First-principles data

When pyrochlore Gd₂Ir₂O₇ is calculated with DFT (r2SCAN), the main component Vzz of the EFG tensor at Ir is -11.2 ×10²¹ V/m² and the EFG asymmetry parameter η at the Ir site is 0.00.
When Cr3Pd2 (C2/m) is calculated with DFT (r2SCAN), the main component Vzz of the EFG tensor at Pd is -3.73 ×10²¹ V/m², the EFG asymmetry parameter η at the Pd site is 0.98, the magnitude of e²qQ/h at the Pd site is 59.6 MHz and the highest Pd NQR frequency is 15.8 MHz.